uncovered TiN(100) vs. amorphous Si3N4 functionalized with NH2 at 4.3/nm² and NH at 4.3/nm², initial uptake of bis(cyclopentadienyl)ruthenium after the inhibitor trimethoxy(propyl)silane (100 Pa; a layer with a one-molecule gap in each cell wherever it stays), p_precursor = 10 Pa by transition-state theory on optB88-vdW//r2SCAN+rVV10 (no better than guessing on published processes) (remark: r2SCAN+rVV10 missed its lab check on sticking probabilities; first steps on ideal surfaces, not a film's selectivity; one patch of a glass that a learned potential made; the slab has a lower form; this approach missed its lab check on selectivity) => log10(rate on TiN(100) / rate on Si3N4) at 150 °C 21.4